Calculated properties

ordered Hg<sub>0.4</sub>Zn<sub>0.6</sub>S<sub>0.6</sub>Se<sub>0.4</sub> (space group R3m), neutral zinc vacancy (V<sub>Zn</sub>) (site 1 of 3), calculated in a cell of 40 atoms by HSE06 → theoretical max. energy gap near E<sub>F</sub> 1.063 eV, theoretical occupied-unoccupied gap 0.000 eV
SnTiO3 (space group P21/m), (010) surface, 5.6 Å film by PBEsol → electron affinity (EA) 3.07 eV
PdPtBa<sub>4</sub>Br<sub>2</sub> (space group P2/m), neutral bromine self-interstitial (Br<sub>i</sub>), relative to the pure elements, supercell of 32 atoms by PET-OMAD-S (machine-learned potential) → E<sub>f</sub> -2.11 eV
Ni<sub>5</sub>PdPt<sub>2</sub> (space group R3m), cobalt substituting for nickel (Co<sub>Ni</sub>) (site 4 of 5), 20% Co-doped by PBEsol → DOS near E<sub>F</sub> (about ±0.4 eV) 1.346 states/eV per atom, spin polarization around the Fermi energy -59.76 %, total spin moment per cell 5.275 Bohr magnetons, max. atomic spin moment m<sub>s</sub> 1.884 Bohr magnetons
PH<sub>4</sub>Br (space group P4/nmm), neutral hydrogen self-interstitial (H<sub>i</sub>), relative to the pure elements, supercell of 48 atoms by vdW-DF-cx (remark: doubtful: it includes the strain energy of another functional's geometry) → E<sub>f</sub> 2.44 eV
IrV<sub>9</sub> (1 0 0) (space group C2/m), 12.0 Å thick layer by r²SCAN → DOS near E<sub>F</sub> (about ±0.2 eV) 1.269 states/eV per atom
Nb<sub>3</sub>AsP<sub>2</sub> (1 0 0) (space group Fdd2), 7.1 Å thick layer by PBEsol → surface energy σ 2.37 J/m^2
AlAgO<sub>2</sub> (1 1 0) (space group I-42d), 10.5 Å thick layer by TASK → ionization energy 5.75 eV